Computed values

According to GGA-PBE, InBAl$_{4}$N$_{6}$ (Cm) (remark: doubtful) has a harmonic average of the effective mass of holes over crystal directions of 0.893 m0.